Computed values

When a 2D sheet of CoNiO4 (+2% uniaxial strain along a shortest lattice vector, other dimensions held) is calculated with WC, the total magnetic moment per atom is 0.16 μB/atom.
We ran DFT (r2SCAN) on Na2LiFeF6 (P-3m1) and found that its total magnetic moment per atom is 0.50 μB/atom.
When NiZrF6 (Fm-3m) is calculated with DFT-PBEsol, the total magnetic moment per atom is 0.25 μB/atom.
When rhombohedral LaFeO3 (R-3c) (spins ferromagnetic) is calculated with HSE03, the total magnetic moment per atom is 1.00 μB/atom. As measured, LaFeO3 (orthorhombic perovskite, Pnma) has a saturation moment per atom of 0.0088 μB (single crystal, in a saturating field, weak ferromagnetic moment of canted antiferromagnet).
We ran LAK on Fe7Ni (P-6m2) and found that its total magnetic moment per atom is 2.40 μB/atom.
We ran DFT-PBE on Ba2MnReSb4 (I-4m2) (+1.5% uniaxial strain along [110], other dimensions held) and found that its total magnetic moment per atom is 0.33 μB/atom.
When Ti3VO8 (P63mc) is calculated with DFT (LDA), the total magnetic moment per atom is 0.08 μB/atom.
When tapiolite iron(II) tantalate (spins ferromagnetic) is calculated with PBEsol+U, the total magnetic moment per atom is 0.44 μB/atom.
When double perovskite La2CrFeO6 (R-3) (-3% uniaxial strain along [1-100]) is calculated with DFT-PBEsol, the total magnetic moment per atom is 0.20 μB/atom.
When Fe5Co2Ni3 (P4/mmm) (+3.38% shear strain between [001] and [110]) is calculated with DFT (LDA), the total magnetic moment per atom is 1.36 μB/atom.
We ran PW91 on CrNb3N4 (R-3m) and found that its total magnetic moment per atom is 0.28 μB/atom.
When La4Mn3FeSi4 (I-42m) is calculated with DFT-PBEsol, the total magnetic moment per atom is 0.42 μB/atom.